Computed values

According to DFT-PBEsol, Tl2BiO5 [C2/c, no. 15] ([100] axis strained uniaxially by -2.25%) has a near-Fermi-level density of states (DOS, window half-width ≈ 0.4 eV) of 0.209 states/eV per atom, an elastic strain energy of 1.177 meV per atom and a σ_uniaxial (tensile > 0) of -0.910 GPa.
According to LAK, SrMnWO6 [P312] has a maximum site-projected spin moment of 2.896 Bohr magnetons.
At the HSE12s level, Sn2ZrSeTe5 [P3m1] shows a near-Fermi-level density of states (DOS, window half-width ≈ 0.2 eV) of 0.140 states/eV per atom.
At the DFT-PBEsol level, CrSn2TaO8 [Immm, no. 71] shows a bulk elastic modulus of 210 GPa.
According to HSE06+D3(BJ), C18H8N4O2 [C2/m, no. 12] has a calculated band gap Eg of 2.8 eV.
According to PBEsol+DMFT, PdBiSn [R3m, no. 160] has a highest long-lived on-site d-electron moment in the paramagnetic (PM) phase of 0.000 Bohr magnetons, a maximum instantaneous local moment of a d shell of 0.696 Bohr magnetons and a quasiparticle mass enhancement of 1.006.
At the DFT-PBEsol level, Ta2In3 [P4/m, no. 83] (remark: without LO-TO splitting) shows a top zone-centre optical mode of 179 1/cm.
At the DFT-r2SCAN level, Ru3PtNiAl5 [P4mm, no. 99] shows a cell volume per atom of 13 Å³ per atom.